In the lab, CaMoO4 (I41/a) shows a formation enthalpy of -369.5 kcal/mol (298 K). Within r²SCAN+rVV10, scheelite-type CaMoO4 (space group I41/a) (remark: doubtful: it includes the strain energy of another functional's geometry) is found to have a ΔEf of -2.84 eV/atom.

AlWNbTa (space group P4mm, tetragonal) ((1+1) SL) was studied in PET-MAD-S 1.6 (machine-learned potential), where its ΔEf equals -0.14 eV/atom.

Ga2S2Te (space group I41md, tetragonal) was studied in DFT-PBEsol, where its ΔEf equals -0.57 eV/atom.

Pd2Ag4SrBa (space group Amm2, orthorhombic) ((1+1) SL) was studied in vdW-DF2 (remark: doubtful: it includes the strain energy of another functional's geometry), where its ΔEf equals -0.41 eV/atom.